SnSi2Ge3 [P3m1], (11-20) surface, 4.1 Å film, hydrogen-capped by MACE-MPA-0 (machine-learned potential) → surface energy γ relative to the bulk crystal and gas-phase H2 0.165 J/m^2
(1 1 0)-oriented TaWMo2 surface [Fm-3m, cubic], d_slab = 6.7 Å by GGA-PBE (remark: doubtful: it includes the strain energy of another functional's geometry) → surface energy 3.10 J/m^2
(11-20)-oriented ZrWN2 surface [P-6m2, hexagonal], d_slab = 7.3 Å by GGA-PBEsol → ⟨dNN⟩ 2.078 Å, distance between the top and bottom atomic planes of the slab 6.094 Å, shortest interatomic contact 2.012 Å
In2SeS [Cm], sheet, 1 layer by MACE-MPA-0+D3(BJ) (machine-learned potential) → energy of cleavage 0.29 J/m^2
WSiC2 [P3m1, trigonal], point defect Fe_W, Fe doping level: 25% by r2SCAN meta-GGA → DOS within ~0.4 eV of EF 0.289 states/eV per atom, spin polarisation near the Fermi level -0.86 %, total spin magnetic moment of the cell 2.245 μB, maximum local spin moment 2.511 μB
SiSn [Cm], neutral O interstitial, 30-atom cell by GGA-PBEsol → DOS within ~0.4 eV of EF 0.108 states/eV per atom
AlInGaAs3 [Cc, monoclinic] by GGA-PBEsol → V/N 24.5 Å3/atom
theta-Al2O3 [C2/m], (100) surface, 5.8 Å film by GGA-PBE → surface energy 0.56 J/m^2; vs measured: Al2O3 (phase not stated): mean surface energy 0.9 J/m²